compound & space group & case & theory & remark & result \\
\hline
(11$\bar{2}$0) Ti$_2$GaN surface & R3m & 8.9 Å film & BEEF-vdW & - & work function Φ 3.49 eV \\
ordered Ta$_{0.5}$Nb$_{0.5}$C & P31m & neutral vacancy on the Nb sublattice (3-fold site), 36-atom cell, from the pure elements & DFT-PBEsol & - & E$_f$ 2.85 eV \\
In2AlP3 & C222 & neutral P interstitial, 24-atom cell, from the pure elements & optB88-vdW & doubtful: it includes the strain energy of another functional's geometry & E$_f$ 3.50 eV \\
Pb4Sn2Se3Te3 & P1 & - & DFT-PBEsol & - & unit-cell edge length a 4.394 Å; lattice parameter b 7.596 Å; lattice parameter c 11.66 Å \\
Ba$_4$Cd$_2$AsP$_3$ & Cm & - & DFT (r2SCAN) & doubtful: two programs disagree under PBEsol & hole eff. mass (directional harmonic avg.) 0.579 m₀ \\
MnNi$_2$S$_6$ & C2/m & freestanding sheet, 2 layers & HISS & - & conduction band minimum below the vacuum level 5.64 eV \\
CaIrFeGe$_2$ & I$\bar{4}$m2 & Ba atom occupying a Ca lattice site, 1 in 5 & DFT-PBEsol & doubtful & substitution energy E$_{sub}$ 0.79 eV \\
In$_4$Ga$_2$AlP$_7$ & R3m & neutral Al antisite on the Ga site (site 1 of 2), 42-atom cell, from the pure elements & MACE-MPA-0 (machine-learned potential) & - & E$_f$ -0.40 eV \\